With DFT-r2SCAN, we obtain for the point defect Vac_O× in orthorhombic Ti₂Sn₃O₁₀ (titanium tin oxide) [Cmm2, no. 35] a M_tot(with vacancy) − M_tot(pristine) of 0.00 μ_B.

Calculations on the point defect Vac_Cu× in cubic CuAl₂S₄ (copper aluminum sulfide) [Fd3̄m, no. 227] with DFT-r2SCAN yield a M_tot(with vacancy) − M_tot(pristine) of 0.08 μ_B.